Computed values

At the PET-OMAD-S (machine-learned potential) level, Li₂KSbSe₄ [I4̄2m] shows a frequency of the lowest Γ-point optical mode (negative values denote imaginary frequencies) of 31.84 cm-1.
According to MACE-MPA-0 (machine-learned potential), V_S× in shandite-type Sn₂Co₃S₂ (supercell size: 28 atoms, reference: pure elements) has a defect formation energy of 2.30 eV.
At the N12-SX level, a (110) slab of IrYCa [F4̄3m] (11.9 Å thin film) shows a theoretical E_gap of 0.00 eV.
At the r2SCAN level, In₆P₂As₃Sb [Pmm2] shows a ΔEf of -0.34 eV atom⁻¹.
According to vdW-DF2, the (100) surface of NdCoSb2 [P4/nmm] (4.3 Å film) has a theoretical E_gap of 0.00 eV.
At the HSE06 level, a (110)-oriented film of Zn₃YCa₂ (thickness: approx. 8 Å) shows a theoretical E_gap of 0.00 eV.
When Cu3Au (Fm-3m) is measured, the band gap is 0 eV (a metal, no gap). According to OFR2, Cu₃Au [I4/mmm] has a theoretical E_gap of 0.00 eV.
According to PBEsol+DMFT, a (0001)-oriented film of W₃Ti₂ (approximately 9 Å thick, {111} in cubic notation) has a largest long-lived d-shell local moment in the paramagnetic state of 0.324 Bohr magnetons, a largest instantaneous d-electron local moment of 1.661 Bohr magnetons and a m*/m_band of 1.155.
According to LDA, Ir_Pt in A15 PtMo₃ [Pm3̄n] (12.5% Ir doping) (remark: doubtful) has a density of states N(E) averaged over approximately EF ± 0.4 eV of 1.035 states/eV per atom.
According to r2SCAN+D3(BJ)-ATM, a (100) slab of tetragonal double perovskite WZnSr₂O₆ (11.1 Å thin film) has an electron affinity (EA) of 3.08 eV.
According to PET-MAD-S 1.6 (machine-learned potential), AlCsTe₂ [I4/mcm] has a modulus of rigidity (Hill average) of 10.99 GPa, an isotropic Young's modulus in the Voigt–Reuss–Hill (VRH) scheme of 27.61 GPa, a stiffness matrix element C11 of 29.79 GPa, a stiffness matrix element C12 of 12.30 GPa, a stiffness matrix element C13 of 7.31 GPa and a stiffness matrix element C33 of 61.43 GPa.
At the HISS level, a (101) slab of Ag₅HfMg₄ [P4/mmm] (12.5 Å thin film) shows a theoretical E_gap of 0.00 eV.
At the r2SCAN+rVV10 level, the (010) surface of MgSnO2 [Ama2] (9.3 Å film) shows a surface energy per unit area of 1.03 J/m^2.
According to r2SCAN, PdY₂Ca [P4/mmm] has a density of states N(E) averaged over approximately EF ± 0.4 eV of 0.958 states/eV per atom.
According to PBEsol, a (112̄0) slab of CuPt₃ [R3̄m] (4.1 Å thin film) has a work function Φ of 5.27 eV.
According to PBEsol, a (010) slab of Zn₃Mg₂S₄Se [Imm2] (7.8 Å thin film) has an electron affinity (EA) of 3.67 eV.
According to rVV10, Bi₄Se₂S [R3̄m] has a density of states N(E) averaged over approximately EF ± 0.4 eV of 0.180 states/eV per atom.
According to PBEsol, V_Y× (14-fold site) in Cu₂AgY₅ [I4/mcm] (supercell size: 32 atoms, reference: pure elements) has a defect formation energy of 1.21 eV.
According to HISS, a (001) slab of Sn₂IrEu [Cmcm] (7.5 Å thin film) has a magnetic moment per atom of 1.76 μB per atom.
According to HSE06, cubic Laves phase Ir₂La has a ΔEf of -0.79 eV atom⁻¹.
According to MACE-MPA-0 (machine-learned potential), Zn_Al (next to 4 Sb) in Al₃In₄As₂Sb₅ [Cm] (on 1 of 9 sublattice sites) has a substitutional energy of 0.19 eV.
According to SevenNet-l3i5 (machine-learned potential), VAg₃Se₄ [P4̄3m] has a ΔEf of -0.36 eV atom⁻¹.
At the r2SCAN level, Mn_V× in V₂MnBaK₂O₈ [P3̄m1] (28-site supercell) shows a total spin moment ms of the cell of 12 Bohr magnetons and a largest local spin magnetic moment μ_spin of 4.314 Bohr magnetons.
At the LDA level, a (001) slab of SnPbSe₂ [Cmmm] (15.1 Å thin film) shows an E_vac − E_VBM of 4.26 eV.